DFT results

α-cristobalite SiO2(101) with 4.9 single silanols per nm², band of the O-C stretch of CH3 bonded to O (the lower in wavenumber of 2 such; one mode per cell) at the reacting site after the step Hf-O-H* + Ti(OMe)4 → Hf-O-Ti(OMe)3* + MeOH (earlier: HfCl4 binds at O-H and loses Cl as HCl, then H2O replaces the grafted group's Cl with OH, releasing HCl (three times)), 1.6 nm² cell; r2SCAN+rVV10 (remark: the product may have lower forms); ⟨d⟩ of the stretching bonds: 1.421 Å; bond-parallel Cartesian force constant k_∥ between the two bonded atoms: 20.2 eV/Å²